Simulation summary

A surface Si atom (bonded to 3 Si, and to S of the adsorbate; 0.5 Å below the adsorbate-free surface's top heavy atom; one of 2 alike) beside adsorbed atomic S on unpassivated silicon (100) in the p(2×2) tilted-dimer structure (coverage 0.85 per nm²) was studied in r2SCAN on r2SCAN+rVV10 geometries, where its ground-state Bader charge of Si equals 0.35 e, its Si Bader charge (core-hole state, incl. hole charge) equals -0.80 e and its range (max − min) of Si 2p3/2 shifts over like atoms in the initial-state approximation equals 0.22 eV.
Within r2SCAN on r2SCAN+rVV10 geometries, a Si atom (in F3Si; bonded to 3 F, and to O of the surface) of reacted SiF4 (split into F3Si (on O) and F (on Si)) on dried amorphous SiO2 surface with strained, exposed Si and a free OH density of 1.4 nm⁻² (coverage 0.69 per nm²) (remark: one small patch, and a learned potential made the glass; the surface is metastable, as it has a lower form; other products may be lower) is found to have a ground-state Bader charge of Si of 3.27 e, a Si Bader charge (core-hole state, incl. hole charge) of 3.61 e and a Bader electron gain ΔN of the adsorbate in response to core ionization (overestimates the transferred charge) of 0.26.